We ran PET-OMat-S (machine-learned potential) on Sb2Te5 (Fdd2) (remark: doubtful: it relaxed to a cell whose proportions differ from the given one's by over 8%) and found that its formation energy is 0.0 eV/atom.

When TiTa2Al4 (I4/mmm) is calculated with GGA-PBEsol, the formation energy is -0.2 eV/atom.

We ran r²SCAN on BeZnPb2As4 (I-4) and found that its formation energy is -0.1 eV/atom.

When CdIn2GeSb4 (I-42m) is calculated with GGA-PBEsol, the formation energy is 0.0 eV/atom.